DFT results

DFT-r2SCAN run on TaZn2Ga4 (space group I4/mmm) finished: density of states at the Fermi energy including spin-orbit interaction = 0.34 per eV per atom
r²SCAN+U run on Mn2Fe3Sb(PO4)6 (space group R3) finished: mh (∥ ab) = 8.4 m0, mh* (∥ c) = 2.4 m0